Calculated properties

## LiCrSe2 in Cmmm
r²SCAN results
net moment: 0.75 μB/atom